Calculated properties

compound	system	theory	remark	result
a free-standing (010) film of 6 cation layers cut from polar orthorhombic (Pca21) Hf0.5Zr0.5O2	polar axis c, Hf and Zr in alternate planes, with 1 HCl taken up on each face per 27 Å² cell	HSE06 on r²SCAN+rVV10 geometries	not checked against measurements; sensitive to the arrangement of H; the k-mesh can miss a band edge	E_vac − E_VBM averaged over both surfaces 8.45 eV; χ (mean of both faces) 3.45 eV; calculated energy gap (counting any surface states) 5.00 eV
a free-standing (111) film of 4 cation layers cut from polar orthorhombic (Pca21) ZrO2	polar axis c, bare	HSE06 on r²SCAN+rVV10 geometries	this method missed its lab check; the k-mesh can miss a band edge	IP (bulk VBM, P⁺ surface) 7.56 eV; E_vac − E_VBM(bulk) at the negative polar surface 8.74 eV
free-standing (001) slab of monoclinic (P21/c) HfO₂ with 6 cation layers	1 O replaced by 2 F apiece on each surface per 26 Å² cell	r²SCAN+rVV10	the same calculation in HSE06 missed its lab check; the k-mesh can miss a band edge	IE from the bulk valence band edge (two-face mean) 7.69 eV